With GGA-PBEsol, we obtain for polar orthorhombic (Pca21) HfO2 with Sc on 12.5% of the cation sites and W on 6.25% of the cation sites (stress-free, one quasi-random Hf26Sc4W2O64 cell, single domain, axis 1 the long one and 3 along the polarization as counted from fluorite) (remark: not checked against measurements) a piezoelectric constant d33 of -2.1 pm/V, a piezoelectric constant d31 of -5.1 pm/V, a piezoelectric constant d32 of -2.1 pm/V, a piezoelectric constant d15 of -4.7 pm/V, a piezoelectric constant d24 of 7.2 pm/V and a piezoelectric constant d33,f of a clamped film (along c) of -4.13 pm/V.

With LAK ΔSCF on r²SCAN geometries, we obtain for an O atom (neighbours Zn at 1.94 Å (which has 4 O), Ga at 1.96 Å (5 O), Zn at 2.03 Å (4 O), Zn at 2.06 Å (5 O); 3.04 Å from the defect) at an O vacancy holding one H (charge +1; as H on metal; the missing O was bonded to 1 In and 2 Zn; nearest metals Zn at 1.8 Å, In at 2.0 Å, Zn at 2.6 Å, Zn at 3.4 Å and Zn at 3.4 Å) in amorphous phase of In-Ga-Zn-O with 2:1:3 cation stoichiometry (remark: not checked against measurements; a learned potential made the glass; without the cell's charged background, about 0.2 eV higher per unit of positive charge) a core-level O 1s binding-energy shift (relative to its element's mean in the defect-free film) of 0.67 eV.

Calculations on the gas-phase process Pt(CO)$_{2}$·THF + e⁻ → Pt(CO)$_{2}$⁻ + THF⁺ + e⁻ (thf: tetrahydrofuran) with r²SCAN-D4//ωB97X-D3(BJ) (remark: not checked against measurements) yield a thermochemical threshold energy at 0 K of 8.17 eV.

With HSE, we obtain for rhenium substituting for gallium in wurtzite GaN (charge +1, spin 1/2, about Cs symmetry, nucleus: N with 1 Re at 1.93 Å and 3 Ga at 1.98 to 2.00 Å, 1.93 Å from the atom with the most spin, mean of 2 alike) an isotropic ¹⁴N hyperfine coupling a of -2.14 MHz, an axial ¹⁴N hyperfine coupling b (A∥ = a + 2b) of 2.59 MHz, a net spin on the atom (in its Voronoi cell) of 0.049 electrons and a net p spin on the atom (in its PAW sphere) of 0.015 electrons.

With r²SCAN+rVV10, we obtain for the reaction CH3* + H* → CH4(g) (recombinative desorption) at two bonded surface atoms (Al-CH3 and Sb-H) on otherwise uncovered (110) surface of AlSb (A = 1.61 nm² per surface cell) (remark: this method missed its lab check on barriers) an activation barrier of 1.21 eV and a reverse barrier (from the adsorbed products) of 1.48 eV.

With PBEsol on HSE06 geometries, we obtain for cobalt substituting for zirconium in m-ZrO$_{2}$ (charge -1, spin 2, about C1 symmetry, nucleus: Zr with 7 O at 2.05 to 2.29 Å, 3.82 Å from the atom with the most spin) (remark: not checked against measurements) a quadrupole coupling eQVzz/h of ⁹¹Zr of -25.5 MHz.

Calculations on an H on metal at an O vacancy holding one H (charge -1; with two electrons trapped on metals) in amorphous InGaZnO4 of low density (5.53 g/cm³) with HSE06 on r²SCAN geometries (remark: such values missed their lab check, which had only other elements; a learned potential made the glass; some sites may ionize in a larger cell; some sites aren't minima in HSE06; some sites include a lasting rearrangement of the glass; most sites are probably less stable than at charge +1) yield a size of the quadrupole coupling C_Q of ²H (mean over 29 sites) of 0.065 MHz, a size of the quadrupole coupling C_Q of ²H (lowest of 29 sites) of 0.024 MHz, a size of the quadrupole coupling C_Q of ²H (highest of 29 sites) of 0.093 MHz, a scatter (1σ) of the size of the quadrupole coupling C_Q of ²H (over 29 sites) of 0.018 MHz and a size of the quadrupole coupling C_Q of ²H (mean over the 6 sites where it's bonded to 1 Ga) of 0.074 MHz.

With r²SCAN-D4/SMD//B3LYP-D4, we obtain for the aqueous cleavage of the Si-O bond of Si(OH)2-O in the ring Si(OH)2O(SiH2O) (a cluster model of strained SiO2) by F⁻ with NH4⁺ (with 3 extra water molecules treated explicitly, 1 mol L⁻¹ preassembled etchant, via an associative pathway) (remark: this method missed its lab check; the change with temperature is unreliable) a log10 of the Eyring rate per bond in s⁻¹ (80 °C, 1 mol/L of preassociated etchant) of 9.3.

With LAK on r²SCAN geometries, we obtain for an O atom (bonded to 3 In and 1 Zn; 3.46 Å from the defect) at interstitial H (charge +1; as a hydroxyl; nearest metals Zn at 2.3 Å, In at 2.6 Å, In at 2.7 Å, In at 2.7 Å and In at 2.8 Å) in non-crystalline In-Zn oxide of metal composition In:Zn = 2:1 (remark: such values missed their lab check; a learned potential made the glass; the structure isn't a minimum in HSE06; the sign means little, as η is near 1) a quadrupole coupling C_Q of ¹⁷O of -1.42 MHz.

With DD-PBE0 on HSE06 geometries, we obtain for a tungsten–silicon defect pair (W$_{Hf}$–Si$_{Hf}$) in m-HfO$_{2}$ (spin-1 center in the 0 charge state, symmetry close to C1) a net spin on all the Hf atoms of 0.06 electrons, a net spin on all the O atoms of 0.42 electrons, a net spin on all the Si atoms of 0.01 electrons and a net spin on all the W atoms of 1.52 electrons.

With HISS, we obtain for interstitial H in amorphous In-Ti oxide (In:Ti = 5:1) (remark: a learned potential made the glass; not checked against measurements; single trapped electrons weren't searched, and may be lower in hybrids) a standard deviation over samples of the transition level (+1/-1, between each charge's most stable site, counting only the hydride at -1) of 0.17 eV and a standard deviation over samples of the transition level (+1/-1, between each charge's most stable site) of 0.06 eV.

With rev-vdW-DF2, we obtain for HCHO* → HCO* + H* on Ru(0001) at a DMPD precoverage of 1.3 nm⁻² (1.59 nm² cell, dmpd: 2,4-dimethylpentadienyl) (remark: this method missed its lab check on clean surfaces' barriers; an adsorbed state may be short-lived) a reverse activation barrier from the separately adsorbed products of 0.64 eV.

Calculations on gaseous ScOF (name: fluorooxoscandium) with binary-encounter-Bethe (BEB) theory on G0W0 levels//ωB97X-D3(BJ) (remark: not checked against measurements) yield a peak total electron-impact ionization cross section of 7.25 Å² and an electron energy at the peak of the ionization cross section of 92 eV.

Calculations on one Cl atom on free-standing monolayer h-BN with a four-atom hole (one B and its three neighbours) with transition-state theory on r²SCAN+rVV10 (remark: not checked against measurements; bonds of the sheet break open; only between two bound sites, not for getting free; leaving the opening costs more; rough, by a factor of ten or more; no tunnelling) yield a log10 of the rate of crossing the barrier through the sheet in s⁻¹ (from where it lands, 25 °C) of -3.2, a log10 of the prefactor for crossing the barrier through the sheet in s⁻¹ (from where it lands, 25 °C) of 11.8, a log10 of the rate of crossing the barrier through the sheet in s⁻¹ (from where it lands, 400 °C) of 5.2 and a log10 of the prefactor for crossing the barrier through the sheet in s⁻¹ (from where it lands, 400 °C) of 11.9.

With TASK, we obtain for O vacancy close to the Si(001)/HfSiO$_{4}$ interface (depth 4.0 Å in a-HfSiO$_{4}$ from interface 1, top Si(001) face/HfSiO$_{4}$, site bound to 1 Si and 2 Hf) (remark: one site in one model; shallow levels aren't counted) a stable charge with the Fermi level at the VBM of Si of 1 e and a stable charge with the Fermi level at the CBM of Si of 0.00 e.

Calculations on a surface Ta atom (bonded to 3 N, and to F and Mo of the adsorbate; 0.1 Å above the adsorbate-free surface's top heavy atom) beside reacted MoF6 (split into F4Mo (on Ta) and 2 × F (on Ta)) on bare θ-TaN(0001), ending in Ta (areal coverage of 1.12 per square nanometer) with r²SCAN ΔSCF on r²SCAN+rVV10 geometries (remark: its lab check passed, but had no case like this; the surface is metastable, as it has a lower form; other products may be lower) yield a core-level Ta 4f7/2 binding-energy shift (relative to the substrate's own line) of -0.58 eV, an initial-state part of the Ta 4f7/2 shift (relative to the substrate's own line) of -0.25 eV and a final-state (screening) part of the Ta 4f7/2 shift (relative to the substrate's own line) of -0.33 eV.

With r²SCAN, we obtain for germanium at the Σ11 (332)[1$\bar{1}$0] symmetric tilt boundary of body-centered cubic Mo (on the Mo site under the strongest compression, 1 solute/0.93 nm²) (remark: this method missed its lab check) a segregation energy from a substitutional site in bulk Mo (negative if bound) of 0.14 eV.

With r²SCAN, we obtain for an O atom (bonded to 3 In and 1 Zn; 3.73 Å from the defect) at an O vacancy holding one H (charge -1; as H on metal; the missing O was bonded to 2 In and 2 Zn; nearest metals Zn at 1.8 Å, Zn at 1.9 Å, In at 2.1 Å, In at 2.6 Å and Zn at 3.7 Å) in amorphous In-Ga-Zn oxide (In:Ga:Zn = 3:1:1) (remark: such values missed their lab check; a learned potential made the glass; it may ionize in a larger cell; metals trap two of the electrons, and in HSE06 such forms are almost never as stable as charge +1) a quadrupole coupling C_Q of ¹⁷O of -1.38 MHz and a field-gradient asymmetry η of 0.67.

With r²SCAN on PBEsol geometries, we obtain for Cu substituting for W at a ⟨100⟩ edge dislocation in W (space group #229) (b = ⟨100⟩, line direction ⟨011⟩, slip plane (011), defect spacing of 8.9 Å along the line) (remark: this method missed its lab check) a binding energy to the dislocation (positive if they attract) of 2.21 eV.

Calculations on the aqueous cleavage of the In-N bond of InCl2(H2O)-NHIn(OH)2(H2O) (a cluster model of InN) by water (3 further explicit waters, in pure water, hydrolysis) with ωB97M-V/C-PCM//B3LYP-D4 (remark: this method missed its lab check; the metal has fewer neighbors than in many solids, so may react far more easily than its film; the metal may hold too few waters; ωB97M-V's barriers on metals are below measured ones; forms with a further bridge, which can be much lower, were left out) yield a Gibbs energy barrier at 25 °C (largest rise from the reactants or any minimum reached first) of 57.6 kJ/mol and a log10 of the Eyring rate per bond in s⁻¹ (25 °C, in pure water) of 2.7.

Calculations on an intermediate of the gas-phase ligand exchange Cu(P(CH3)3)Cp + Al(CH3)3 → Cu(P(CH3)3)(CH3) + Al(CH3)2Cp (in the singlet state, with the new bonds and those yet to be cleaved) with PW6B95-D3(BJ)//ωB97X-D3(BJ) (remark: not checked against measurements) yield an enthalpy at 298 K relative to the separated reactants of -56.4 kJ/mol.

Calculations on chromium substituting for titanium in anatase TiO$_{2}$ (charge +1, spin 1/2, about Cs symmetry, nucleus: O with 2 Ti at 1.88 to 1.92 Å and 1 Cr at 2.07 Å, 2.07 Å from the atom with the most spin) with r²SCAN on HSE06 geometries (remark: in a test radical the isotropic part was over 25% off the all-electron value) yield an isotropic ¹⁷O hyperfine coupling a of -3.43 MHz and an axial ¹⁷O hyperfine coupling b (A∥ = a + 2b) of -4.42 MHz.

Calculations on the band of the antisymmetric Hf-O stretch of O bonded to Hf and Si (mixed with the Si-O stretch of O bonded to Hf and Si; one mode per cell) at the reacting site after the step O-H* + O-HfCl3* → (O)2HfCl2* + HCl (earlier: HfCl4 binds at O-H and loses Cl as HCl) on Si(100)-(2×1), with one OH and one H on each dimer, and every OH on the same side of the row (1.2 nm² cell) with GGA-PBEsol (remark: not checked against measurements; the product may have lower forms; rough, from few k-points) yield an infrared intensity (per cell, summed over both in-plane directions) of 100 km/mol.

Calculations on SiF$_{2}$* on Ir(100) with rev-vdW-DF2 yield a shortest bond from adsorbate Si to surface Ir of 2.37 Å and a F-Si bond length within the adsorbate of 1.60 Å.